Simulation summary

formula; space group; system; functional; remark; result
a-InGaZnO (In:Ga:Zn = 2:3:1); -; O atom (neighbours Ga at 1.82 Å (which has 4 O), Ga at 1.84 Å (4 O), Zn at 2.09 Å (5 O)), defect-free, quenched sample 5, 1 eV broadening, energy scale calibrated to ZnO's measured peak; LAK with a full core hole on r²SCAN geometries; "not checked against measurements; a learned potential made the glass"; "σ_peak (O K-edge absorption, 1st of 3 peaks) 1.14 Mb; σ_abs at O K-edge peak 2 of 3 0.86 Mb; O K-edge XAS peak height (absolute cross section, 3rd of 3 peaks) 0.54 Mb"
reaction AlH(CH3)2* → AlH(CH3)* + CH3* on Al/Ni-terminated NiAl(110) precovered with 3.0 Me-amd per nm²; -; 1.64 nm² cell, Me-amd: N,N'-dimethylacetamidinate; RPBE//rev-vdW-DF2; "the barrier may be too high, as the path starts above the reactants' lowest state; the layer rearranges into a higher form than its reference, and a lower one may exist"; "E_a,rev (from separately adsorbed products) 1.08 eV; energy of the activated complex relative to the reactant in the gas phase 1.87 eV"
gaseous YEt2(NH2)⁻; -; doublet, rearranged, anion of: amidodiethylyttrium; ωB97X-D3(BJ); -; "d_min(Y–C) 2.402 angstrom; d(Y–N) 2.182 angstrom"
wurtzite BeO; P63mc; W_i diffusion, path: the lowest for long-range travel within one plane, charge +2; DD-r²SCAN; "a rival form or path lies close; the supercell may bias an open shell's anisotropy; not checked against measurements"; "rate of change of the diffusion barrier with equibiaxial tensile strain in the (001) plane 96 meV/%; (∂E_m/∂ε)_min over orientations, uniaxial stress along [100], tension positive -21 meV/%; maximum strain derivative of the migration barrier over orientations, uniaxial stress along [100] (tensile strain positive) 107 meV/%"
•Si≡Si3 defect near the HfSiO4/Si(001) interface; -; 0.6 Å into the Si from interface 1, the upper (001) face of Si against HfSiO4, total charge 0, reaction: Si-H + HCl → Si-Cl + H2; HSE06; "one path at one site in one model; not checked against measurements"; "forward activation energy 0.45 eV; reverse barrier 1.20 eV; ΔE_rxn -0.75 eV"
gaseous Sn(tBu)(NMe2); -; name: (tert-butyl)(dimethylamido)tin; G0W0@ωB97X-D3(BJ)//ωB97X-D3(BJ); not checked against measurements; "vertical ionization energy from occupied level 8 (counted from the HOMO, degenerate levels as one) 14.6 eV; vertical ionization energy from occupied level 9 (counted from the HOMO, degenerate levels as one) 14.9 eV; vertical ionization energy from occupied level 10 (counted from the HOMO, degenerate levels as one) 15.1 eV; vertical ionization energy from occupied level 11 (counted from the HOMO, degenerate levels as one) 15.3 eV; vertical ionization energy from occupied level 12 (counted from the HOMO, degenerate levels as one) 16.4 eV; vertical ionization energy from occupied level 13 (counted from the HOMO, degenerate levels as one) 17.8 eV"
wurtzite GaN with Zn on 12.5% of the cation sites and Ge on 12.5% of the cation sites; -; stress-free, one quasi-random Ga36Zn6Ge6N48 cell, lowest unconstrained path found for polarization reversal in 48 formula units; r²SCAN; not checked against measurements; energy barrier to polarisation reversal, ΔE_b 104.5 meV per formula unit
non-defective Al–O bond near the interface of amorphous Al2O3 on the β-Ga2O3(-201) surface; -; 1.1 Å into the amorphous Al2O3 from interface 2, total charge 0, reaction: Al-O + H2 → Al-H + H-O; HSE06 + transition-state theory with a kT/h prefactor; "one path at one site in one model; not checked against measurements"; "common logarithm of the forward rate coefficient in s⁻¹, with zero-point correction, at 125 °C -1.3; common logarithm of the forward rate coefficient in s⁻¹, with zero-point correction, at 400 °C 4.8"
Mo3Si; Pm-3n; S_i diffusion; r²SCAN+rVV10 + harmonic transition-state theory on rescaled r²SCAN geometries and vibrations; "not checked against measurements; most of the impurity would be trapped at vacancies, so a measured diffusivity would be lower"; "log10 of the diffusion coefficient in m²/s at 100 °C -12.5; log10 of the diffusion coefficient in m²/s at 400 °C -9.9; log10 of the diffusion coefficient in m²/s at 800 °C -8.7; apparent activation energy of the diffusion coefficient at 400 °C 0.44 eV; base-10 logarithm of the Arrhenius prefactor for diffusion in m²/s at 400 °C -6.6"
[Pt(C2O4)2]2- (solvent: water); -; "square planar, singlet, ligand bound by 4 carboxyl O; ligand, in any protonation state: oxalate"; B3LYP-D4/C-PCM with no outer waters; -; Pt–O coordination distance for the bound carboxyl group 2.029 angstrom
α-cristobalite SiO2(101) with 4.9 single silanols per nm²; -; band of the Hf-N stretch of NH bonded to C and Hf (one mode per cell) at the reacting site after the step O-HfCl3* + MeNH2 → O-HfCl2(NHMe)* + HCl (earlier: HfCl4 binds at O-H and loses Cl as HCl), 1.6 nm² cell; r²SCAN+rVV10; "not checked against measurements; the product may have lower forms; less sure, as it couples to atoms that were held"; IR intensity per cell with the field normal to the surface 1.1 km/mol
hydroxylated alpha-Al2O3 (0001) carrying 15.3 × 10¹⁴ bridging OH/cm²; -; "band of the Al-O stretch of O bonded to two Al and Ru (mixed with the Ru-O stretch of O bonded to two Al and Ru; one mode per cell) at the reacting site after the step O-H* + RuCp2 → O-Ru(C5H5)* + CpH, 1.4 nm² cell"; PBEsol; "not checked against measurements; the product may have lower forms"; IR intensity per cell with the field normal to the surface 48 km/mol